First-principles data

CaCdSe2 in R-3m, No. 166 by WC → calculated lowest direct band-gap energy E_dir 1.521 eV
ordered Cd0.6Mg0.4S0.8Te0.2 in R3m, No. 160 by GW (G₀W₀@r2SCAN) → calculated lowest direct band-gap energy E_dir 1.876 eV